[DFT (r2SCAN)] GaN [No. 186], wurtzite phase, under pure shear stress on the (10-10) plane in the [0001] direction (remark: past the first instability in r2SCAN): d_min(Ga–N) at peak stress (neighbor pairs of the unstrained lattice) = 1.89 angstrom, length of the longest original Ga–N bond at the stress maximum = 2.17 angstrom